Simulation summary

Compound & Case & Method & Remark & Result \\
\hline
dried amorphous SiO2, with strained, exposed Si and 1.4 free OH per nm² & reaction O-H* + GeCl4 → O-GeCl3* + HCl, 1.45 nm² cell, gas at 10 Pa & transition-state theory on HSE06-D3(BJ)//r2SCAN+rVV10 & r2SCAN+rVV10 missed its lab check on sticking probabilities; one patch of a glass that a learned potential made; the slab has a lower form & Arrhenius activation energy of the reaction from the adsorbed state (250 °C) 1.09 eV; log10 of the rate constant of the reaction from the adsorbed state in s⁻¹ (250 °C) 1.0; log10 of the reverse rate constant in s⁻¹ (250 °C) 2.2; log10 of the reaction probability per collision (250 °C) -9.2 \\
clean Ru(0001) & reaction TiCl4 → TiCl3* + Cl*, supercell area 1.01 nm², p$_{gas}$ = 10 Pa & transition-state theory on optB88-vdW//r2SCAN+rVV10 & r2SCAN+rVV10 missed its lab check on sticking probabilities; a higher saddle may lie on the way; other bonds change too & Arrhenius activation energy of the reaction from the adsorbed state (250 °C) 0.22 eV; log10 of the rate constant of the reaction from the adsorbed state in s⁻¹ (250 °C) 10.7; log10 of the reverse rate constant in s⁻¹ (250 °C) 9.7; log10 of the forward rate per site in s⁻¹, ignoring the reverse reaction (250 °C) 4.2 \\
amorphous Si3N4 with 4.3 NH2 and 4.3 NH per nm² & reaction N-H* + Hf(NMe2)4 → N-Hf(NMe2)3* + HNMe2 (Hf(NMe2)4 = tetrakis(dimethylamido)hafnium) at a full inhibitor layer of acetic acid (bound by AcOH + NH2* → C2H3O2* + NH3; 4.3 per nm²), less one molecule per cell,, 1.16 nm² cell, gas at 10 Pa & transition-state theory on HSE06-D3(BJ)//r2SCAN+rVV10 & not checked against measurements; its edge-sharing tetrahedra may be unusually reactive; one patch of a glass that a learned potential made; the slab has a lower form; with estimated vibrations & Arrhenius activation energy of the reaction from the adsorbed state (250 °C) 1.29 eV; log10 of the rate constant of the reaction from the adsorbed state in s⁻¹ (250 °C) 0.7; log10 of the reverse rate constant in s⁻¹ (250 °C) 4.6; log10 of the reaction probability per collision (250 °C) -11.2 \\
clean TiN (100) facet & reaction [C2H3O2]* + RuCp2 → C5H5* + [C2H3O2]Ru(C5H5)* (RuCp2 = bis(cyclopentadienyl)ruthenium) at a full inhibitor layer of acetic acid (bound by AcOH → C2H3O2* + ½ H2; 5.6 per nm²), supercell area 1.78 nm², p$_{gas}$ = 10 Pa & transition-state theory on optB88-vdW//r2SCAN+rVV10 & not checked against measurements; from a constrained structure, not a true saddle; with estimated vibrations & Arrhenius activation energy of the reaction from the adsorbed state (250 °C) 3.93 eV; log10 of the rate constant of the reaction from the adsorbed state in s⁻¹ (250 °C) -25.1; log10 of the reaction probability per collision (250 °C) -36.4 \\
clean W(110) & reaction Hf(NMe2)4 → C8H23HfN4* + H* (by C-H scission; Hf(NMe2)4 = tetrakis(dimethylamido)hafnium) at a full inhibitor layer of butylamine (bound by BuNH2 → C4H10N* + ½ H2; 6.1 per nm²), supercell area 1.48 nm², p$_{gas}$ = 10 Pa & transition-state theory on r2SCAN+rVV10 & not checked against measurements; from a constrained structure, not a true saddle; the inhibitors move aside, over an unknown barrier; with estimated vibrations & Arrhenius activation energy of the reaction from the adsorbed state (250 °C) 6.64 eV; log10 of the prefactor of the reaction from the adsorbed state in s⁻¹ (250 °C) 8.5; log10 of the rate constant of the reaction from the adsorbed state in s⁻¹ (250 °C) -55.4; log10 of the reaction probability per collision (250 °C) -69.8 \\
a-Al$_{2}$O$_{3}$ with a surface OH coverage of 7.2 per nm² & reaction O-H* + MoCl5 → O-MoCl4* + HCl at a full inhibitor layer of bis(dimethylamino)dimethylsilane (bound by SiMe2(NMe2)2 + H* → SiC4H12N* + C2H7N; 1.8 per nm²), less one molecule per cell,, supercell area 1.11 nm², p$_{gas}$ = 10 Pa & transition-state theory on rev-vdW-DF2//r2SCAN+rVV10 & not checked against measurements; one patch of a glass that a learned potential made; the slab has a lower form; with estimated vibrations & Arrhenius activation energy of the reaction from the adsorbed state (400 °C) 0.53 eV; log10 of the rate constant of the reaction from the adsorbed state in s⁻¹ (400 °C) 9.2; log10 of the reverse rate constant in s⁻¹ (400 °C) 8.7; log10 of the reaction probability per collision (400 °C) 0.0 \\
a-HfO$_{2}$ with a surface OH coverage of 6.7 per nm² & reaction [C5H7O2]* + HfCl4 → Cl* + [C5H7O2]HfCl3* at a full inhibitor layer of acetylacetone (enol) (bound by Hacac + OH* → C5H7O2* + H2O; 3.3 per nm²), supercell area 1.19 nm², p$_{gas}$ = 10 Pa & transition-state theory on rev-vdW-DF2//r2SCAN+rVV10 & not checked against measurements; from a constrained structure, not a true saddle; one patch of a glass that a learned potential made; the top may be a constrained point on the way into the layer; with estimated vibrations & Arrhenius activation energy of the reaction from the adsorbed state (250 °C) 0.20 eV; log10 of the rate constant of the reaction from the adsorbed state in s⁻¹ (250 °C) 11.5; log10 of the forward rate per site in s⁻¹, ignoring the reverse reaction (250 °C) 0.5 \\